compound & case & method & remark & result \\
\hline
a-InGaO (In:Ga = 3:1) & H atom (neighbours In at 1.69 Å (which has 4 O); nearest O at 2.28 and 2.39 Å) at interstitial H (charge -1; as H on metal; nearest metals In at 1.7 Å, Ga at 2.3 Å, In at 3.0 Å, Ga at 3.2 Å and Ga at 3.2 Å) & HSE06 on r²SCAN geometries & such values missed their lab check, which had only other elements; a learned potential made the glass; the structure isn't a minimum in HSE06; usually not the lowest form at this charge; includes a lasting rearrangement of the glass & NQCC C_Q for ²H 0.077 MHz; asymmetry η$_{Q}$ of the quadrupole coupling tensor 0.11 \\
porous low-k organosilicate glass (SiCOH) with two methyl groups per three Si atoms (simulated as Si$_{27}$C$_{18}$O$_{45}$H$_{54}$) & reaction Si-O + HCl → Si-Cl + H-O of one molecule with one Si-O bond, lowest-lying among such bonds considered & r²SCAN on r²SCAN+rVV10 geometries & barely checked against measurements; the glass is a bond-switching model; probably about 0.2 eV too low, to judge by coupled cluster on molecules; a higher saddle may lie on the way & transition-state energy relative to the gas-phase molecule and pristine glass 1.05 eV \\